Calculations on Ti₆ZnIn (space group Pm3̄) with DFT (r2SCAN) yield a bulk modulus of 108 GPa.
Calculations on Fe₅Ni (space group Cmmm) with DFT (r2SCAN) yield a bulk modulus of 185 GPa.
Calculations on BaCuSF (space group P4/nmm) with r2SCAN+rVV10 yield a bulk modulus of 71 GPa.
Calculations on LaWN3 (space group R3c) with DFT (r2SCAN) yield a bulk modulus of 182 GPa.
With DFT (r2SCAN), we obtain for η2-CuAl a bulk modulus of 127 GPa.
With DFT (r2SCAN), we obtain for VGe (space group P2₁3) a bulk modulus of 168 GPa.
With DFT (r2SCAN), we obtain for AlTaO₄ (space group C2/m) a bulk modulus of 202 GPa.
With DFT (r2SCAN), we obtain for MgZr₄O₉ (space group C2/m) a bulk modulus of 171 GPa.